{"compound": "amorphous InGaZnO4", "system": "Ga atom (bonded to 5 O; 3.38 Å from the defect) at an O vacancy (charge +2; the missing O was bonded to 2 Ga and 1 Zn; nearest metals Ga at 2.3 Å, Zn at 2.6 Å, Ga at 3.0 Å, Ga at 3.4 Å and Zn at 3.4 Å)", "method": "DFT-r2SCAN", "remark": "such values missed their lab check; a learned potential made the glass", "⁷¹Ga quadrupole coupling constant (C_Q) [MHz]": 8.2, "ηQ": 0.58}